## amorphous InGaZnO4 of low density (5.53 g/cm³), O atom (bonded to 1 In, 1 Ga and 1 Zn; 3.62 Å from the defect) at an O vacancy (charge 0; the missing O was bonded to 2 In, 1 Ga and 1 Zn; nearest metals Zn at 1.5 Å, Ga at 1.6 Å, In at 2.3 Å, In at 2.6 Å and Zn at 3.8 Å)
r²SCAN results
remark: such values missed their lab check; a learned potential made the glass
¹⁷O NMR quadrupolar coupling parameter C_Q: -3.85 MHz
asymmetry parameter of the nuclear quadrupole interaction: 0.81